Simulation summary

Compound  Symmetry  Case  Theory  Remark  Result
Mo2N  I41/amd  randomly placed O atoms on N sites, 12.0 per 100 lattice sites, or 36% of the N sites, atoms at rest, averaged over directions  r2SCAN + Kubo-Greenwood on PBEsol geometries  not checked against measurements; may be somewhat high, as the method gives the perfect crystal a resistivity too; the perfect host distorts too; even the perfect host changes shape in PBEsol, so it may not keep this structure; a cell changed shape, which a film might not allow  ρ_0 39.4 μΩ-cm; specific residual resistivity of the defects ρ_0/c 3.3 μΩ cm per % of sites
orthorhombic hafnium monosilicide  Pnma  Si lattice sites left vacant at random, mean over directions with stationary atoms, defect-to-lattice-site ratio 6.2:100, or 12% of the silicon positions  r2SCAN + Kubo-Greenwood on PBEsol geometries  not checked against measurements; spin-orbit coupling, which is left out, would probably raise it  ρ_0 149 μΩ-cm; specific residual resistivity of the defects ρ_0/c 24 μΩ cm per % of sites
cubic OsAl intermetallic  Pm-3m  antisite mixing between the sublattices, direction-averaged, atomic motion neglected, long-range order 0.00, ordered limit 1, random limit 0  r2SCAN + Kubo-Greenwood on PBEsol geometries  not checked against measurements; run without spin, though such a defect may be magnetic; the lattice partly rebuilt itself on relaxing; a cell changed shape, which a film might not allow  ρ_0 203 μΩ-cm
orthorhombic zirconium disilicide  Cmcm  randomly distributed O interstitials, c = 11.8/100 per lattice site, no phonons, direction-averaged  r2SCAN + Kubo-Greenwood on PBEsol geometries  not checked against measurements  ρ_0 162 μΩ-cm; specific residual resistivity of the defects ρ_0/c 14 μΩ cm per % of sites
cubic ruthenium monoaluminide  Pm-3m  Al lattice sites left vacant at random, mean over directions with stationary atoms, defect-to-lattice-site ratio 2.8:100, or 6% of the aluminum positions  r2SCAN + Kubo-Greenwood on PBEsol geometries  not checked against measurements; run without spin, though such a defect may be magnetic  ρ_0 18.5 μΩ-cm; specific residual resistivity of the defects ρ_0/c 6.5 μΩ cm per % of sites
cubic wolfram  Im-3m  randomly distributed B interstitials, c = 6.0/100 per lattice site, no phonons, direction-averaged  r2SCAN + Kubo-Greenwood on PBEsol geometries  not checked against measurements; spin-orbit coupling, which is left out, would probably raise it  ρ_0 39.0 μΩ-cm; specific residual resistivity of the defects ρ_0/c 6.5 μΩ cm per % of sites
trigonal tantalum heminitride  P-3m1  Ta lattice sites left vacant at random, mean over directions with stationary atoms, defect-to-lattice-site ratio 6.1:100, or 9% of the tantalum positions  PBEsol + Kubo-Greenwood  not checked against measurements  ρ_0 124 μΩ-cm; specific residual resistivity of the defects ρ_0/c 20 μΩ cm per % of sites
tetragonal pentamolybdenum trisilicide  I4/mcm  antisite mixing between the sublattices, direction-averaged, atomic motion neglected, long-range order 0.76, ordered limit 1, random limit 0  PBEsol + Kubo-Greenwood  not checked against measurements; may be somewhat high, as the method gives the perfect crystal a resistivity too  ρ_0 136 μΩ-cm
Ru2Si  Pnma  randomly placed Si vacancies, 6.2 per 100 lattice sites, or 19% of the Si sites, atoms at rest, averaged over directions  r2SCAN + Kubo-Greenwood on PBEsol geometries  not checked against measurements; many defects may have changed form on relaxing; a cell changed shape, which a film might not allow; not fully relaxed  ρ_0 130 μΩ-cm; specific residual resistivity of the defects ρ_0/c 21 μΩ cm per % of sites
tetragonal Al3Hf intermetallic  I4/mmm  randomly distributed substitutional Al on Hf sites, D0_22 phase, defects on 25% of Hf sites, or 6.2 per 100 total sites, no lattice vibrations, isotropic average  PBEsol + Kubo-Greenwood  not checked against measurements  ρ_0 96.8 μΩ-cm; specific residual resistivity of the defects ρ_0/c 15 μΩ cm per % of sites
cubic iridium  Fm-3m  randomly distributed C interstitials, c = 2.9/100 per lattice site, no phonons, direction-averaged  PBEsol + Kubo-Greenwood  not checked against measurements; spin-orbit coupling, which is left out, would probably raise it  ρ_0 6.3 μΩ-cm; specific residual resistivity of the defects ρ_0/c 2.2 μΩ cm per % of sites
cubic copper  Fm-3m  randomly distributed O interstitials, c = 12.0/100 per lattice site, no phonons, direction-averaged  PBEsol + Kubo-Greenwood  not checked against measurements  ρ_0 93.8 μΩ-cm; specific residual resistivity of the defects ρ_0/c 7.8 μΩ cm per % of sites
tetragonal titanium monoaluminide  P4/mmm  antisite mixing between the sublattices, direction-averaged, atomic motion neglected, long-range order 0.90, ordered limit 1, random limit 0  PBEsol + Kubo-Greenwood  not checked against measurements  ρ_0 78.9 μΩ-cm
amorphous phase of Ir80C20  -  generated by the melt-quench method, ionic motion neglected  LDA + Kubo-Greenwood on PBEsol geometries  the same calculation in r2SCAN missed its lab check on glasses; some light atoms bonded to each other; not fully relaxed; a learned potential made the glass  zero-temperature resistivity 114 μΩ-cm
amorphous Ta54C36N10  -  melt-quenched, atoms at rest  PBEsol + Kubo-Greenwood  the same calculation in r2SCAN missed its lab check on glasses; some light atoms bonded to each other; one sample is partly crystalline; a learned potential made the glass  zero-temperature resistivity 203 μΩ-cm
Cu3Al  Pmmn  randomly placed Cu vacancies, 6.2 per 100 lattice sites, or 8% of the Cu sites, atoms at rest, averaged over directions  PBEsol + Kubo-Greenwood  not checked against measurements; a cell changed shape, which a film might not allow  ρ_0 15.2 μΩ-cm; specific residual resistivity of the defects ρ_0/c 2.4 μΩ cm per % of sites